With r²SCAN, we obtain for H interstitial defect in amorphous InGaZnO4 (charge -1, H bonded to an O whose neighbours are Zn at 1.95 Å, Zn at 2.17 Å, In at 2.27 Å, next O at 2.1 Å from the H) (remark: a learned potential made the glass; this method's wavenumbers just missed their lab check) a harmonic O-H stretch wavenumber of 3622 cm-1, a O-H bond length of 0.972 Å and a Bader charge of H of 0.58 e.